First-principles data

La2Au4SnGe3 in P-4m2 by r2SCAN -> electrons per atom (filled shells, Ge 4p) 3.0, band centre from the Fermi level (filled shells, Ge 4p) -3.45 eV